compound	method	remark	result
Zr2Ni(101)/Sr2ZnN2(110) interface	r2SCAN+rVV10 with HSE06 band edges	this method failed a lab check: a barrier's change between two metals on one substrate	n-SBH 0.0841 eV; p-SBH 1.54 eV
WC(10-10)/Mg2SiO4(100) interface	r2SCAN+rVV10 with HSE06 band edges	this method failed a lab check: a barrier's change between two metals on one substrate	n-SBH 4.83 eV; p-SBH 1.95 eV
zircon-type HfSiO4(101)–Ni(111) interface	r2SCAN+rVV10 with HSE06 band edges	-	n-SBH 3.73 eV
Hf3AlN(001)/hexagonal ZnS(10-10) [4H polytype] interface	r2SCAN+rVV10 with HSE06 band edges	this method failed a lab check: a barrier's change between two metals on one substrate	n-SBH 0.675 eV; p-SBH 2.77 eV
wolframite-type ZnWO4(010)–Co(0001) interface	r2SCAN+rVV10 with HSE06 band edges	-	n-SBH 0.629 eV
Al(110)/Ca3Ti2O7(100) interface, lattice match 3	r2SCAN+rVV10 with HSE06 band edges	this method failed a lab check: a barrier's change between two metals on one substrate	n-SBH 0.186 eV; p-SBH 3.85 eV
fluorite-type SrF2(111)–Ag(111) interface	r2SCAN+rVV10 with HSE06 band edges	-	n-SBH 3.48 eV
LaGa2(10-12)/BaMg2P2(10-11) interface	r2SCAN+rVV10 with HSE06 band edges	this method failed a lab check: a barrier's change between two metals on one substrate	n-SBH 0.225 eV; p-SBH 1.53 eV
I41md NbP(001) on I4/mmm Ca4As2O(001)	r2SCAN+rVV10 with HSE06 band edges	this method failed a lab check: a barrier's change between two metals on one substrate	n-SBH -0.160 eV; p-SBH 2.02 eV
1L-MoSe2 supported on TiC(100)	r2SCAN+rVV10 with HSE06 band edges	this method failed a lab check: a barrier's change between two contacts, against spectra	n-SBH 0.746 eV; p-SBH 1.06 eV
4H-SiC with an a-Sc0.6Ga0.4O1.5 overlayer	r2SCAN with hybrid band edges	a learned potential made the glass; this method failed a lab check: barrier for electrons	electron barrier height 0.122 eV
NdZn(100)/Zn2V2O7(110) interface	r2SCAN+rVV10 with HSE06 band edges	this method failed a lab check: a barrier's change between two metals on one substrate; 4f levels left out	n-SBH 0.210 eV; p-SBH 3.24 eV
ZrO2-terminated cubic perovskite-type BaZrO3(001)–Pd(001) interface	r2SCAN+rVV10 with HSE06 band edges	-	n-SBH 2.32 eV
NiSb(0001)/CaF2(111) interface	r2SCAN+rVV10 with HSE06 band edges	this method failed a lab check: a barrier's change between two metals on one substrate	n-SBH 2.57 eV; p-SBH 6.93 eV
HfO2(001) (baddeleyite type)–Sn(100) interface	r2SCAN+rVV10 with HSE06 band edges	-	n-SBH 1.59 eV
WSi2(001)/AgLaOS(001) interface	r2SCAN+rVV10 with HSE06 band edges	this method failed a lab check: a barrier's change between two metals on one substrate	n-SBH 0.969 eV; p-SBH 1.42 eV
Ti2AlC(0001)/ZnFe2O4(111) interface	r2SCAN+rVV10 with HSE06 band edges	this method failed a lab check: a barrier's change between two metals on one substrate	n-SBH 0.856 eV; p-SBH 2.03 eV
Immm Nb3B4(001) on Ibam SiS2(110)	r2SCAN+rVV10 with HSE06 band edges	this method failed a lab check: a barrier's change between two metals on one substrate	n-SBH 2.05 eV; p-SBH 1.83 eV
Fm-3m Pd(100) on I4/mmm BaO2(001)	r2SCAN+rVV10 with HSE06 band edges	this method failed a lab check: a barrier's change between two metals on one substrate	n-SBH 1.95 eV; p-SBH 1.90 eV
Au(100)/V2Se9(110) interface	r2SCAN+rVV10 with HSE06 band edges	this method failed a lab check: a barrier's change between two metals on one substrate	n-SBH 0.809 eV; p-SBH 0.724 eV
Pmmn Cu3Sn(100) on I-42m Cu2CdGeTe4(110)	r2SCAN+rVV10 with HSE06 band edges	this method failed a lab check: a barrier's change between two metals on one substrate	n-SBH 0.324 eV; p-SBH 0.202 eV
CuTe(001)/NaI(100) interface	r2SCAN+rVV10 with HSE06 band edges	this method failed a lab check: a barrier's change between two metals on one substrate	n-SBH 3.09 eV; p-SBH 1.38 eV
4H-SiC with an a-Er2Si2O7 overlayer	r2SCAN with hybrid band edges	a learned potential made the glass; this method failed a lab check: barrier for electrons; 4f levels left out	electron barrier height 1.76 eV
HfO2(101) (tetragonal zirconia type)–Ag(001) interface	r2SCAN+rVV10 with HSE06 band edges	-	n-SBH 1.95 eV
Pnma PtSi(011) on R-3m RbLaS2(10-14)	r2SCAN+rVV10 with HSE06 band edges	this method failed a lab check: a barrier's change between two metals on one substrate	n-SBH 0.703 eV; p-SBH 2.72 eV
P4/mbm Hf3Si2(100) on Pnnm CaCl2(010)	r2SCAN+rVV10 with HSE06 band edges	this method failed a lab check: a barrier's change between two metals on one substrate	n-SBH 1.86 eV; p-SBH 5.18 eV
NiAl(110) on HfO2(110) (polar orthorhombic hafnia structure)	r2SCAN+rVV10 with HSE06 band edges	-	n-SBH 2.29 eV
RuO2(110)/Ca3SnO(110) interface	r2SCAN+rVV10 with HSE06 band edges	this method failed a lab check: a barrier's change between two metals on one substrate	n-SBH 0.611 eV; p-SBH -0.371 eV
Zr2Ni(110)/CaPtF6(01-12) interface	r2SCAN+rVV10 with HSE06 band edges	this method failed a lab check: a barrier's change between two metals on one substrate	n-SBH 1.14 eV; p-SBH 3.51 eV
Pt(110)/TlBr(110) interface	r2SCAN+rVV10 with HSE06 band edges	this method failed a lab check: a barrier's change between two metals on one substrate	n-SBH 0.719 eV; p-SBH 1.13 eV
Fm-3m Co2MnGe(100) on Fm-3m CaS(100)	r2SCAN+rVV10 with HSE06 band edges	this method failed a lab check: a barrier's change between two metals on one substrate	n-SBH 0.710 eV; p-SBH 2.69 eV
Pm-3m TbHg(110) on Ia-3 Pr2O3(110)	r2SCAN+rVV10 with HSE06 band edges	this method failed a lab check: a barrier's change between two metals on one substrate; 4f levels left out	n-SBH 0.609 eV; p-SBH 4.44 eV